Simulation summary

At the PET-MAD-S 1.6 (machine-learned potential) level, Cu2CdTiS4 in I-42m shows a volume of 20.0 Å³/atom.
At the hybrid DFT (HSE06) level, BeSiBiSb in Cc shows an energy of formation of 0.14 eV/atom.
At the hybrid DFT (HSE06) level, LaZnSi in I-4m2 shows a calculated band gap of 0.00 eV.
According to hybrid DFT (HSE06), PtTeO4 in I-4 has a calculated smallest direct gap of 1.860 eV.